Simulation summary

r²SCAN predicts that a near-interface V_O plus H for Al2O3 on As-terminated GaAs(001) (in amorphous Al2O3, 1.8 Å from interface 1, where the upper (001) face of GaAs, terminated by As, meets Al2O3) (remark: one site in one model; not checked against measurements) has a binding energy of H relative to a free H atom (positive if bound), charge state -1 before and after binding of 3.46 eV, a H BE w.r.t. isolated atom (Fermi level at GaAs VB maximum, positive = bound) of 2.40 eV, an energy cost of removing the bound H as a free atom with E_F at mid-gap of GaAs of 2.65 eV and an energy released on binding a free H atom with the Fermi level at the bottom of the GaAs conduction band of 3.08 eV.